First-principles data

Th-Co compound ThCo (space group Cmcm, #63) / PBEsol+SOC / superconducting gap: 0.035 meV / London penetration depth: 47 nm / coherence length: 2200 nm / Sommerfeld coefficient with phonon enhancement: 4.6 mJ/(K² mol of formula units) / states of both spins at Fermi level: 0.69 per eV per atom / plasma energy: 5.0 eV
SnTaS<sub>2</sub> (tin tantalum sulfide) (space group P6<sub>3</sub>/mmc, #194) / PBEsol+SOC / plasma energy (a): 5.1 eV / plasma energy (c): 2.3 eV